## an O vacancy near the interface of SiO2 on Si0.75Ge0.25(110) strained to Si, 0.7 Å into the amorphous SiO2 from interface 1, at a site bonded to 2 Si
r2SCAN meta-GGA results
remark: one site in one model; shallow levels aren't counted
stable charge state across the Si0.75Ge0.25 band gap: 0.00 e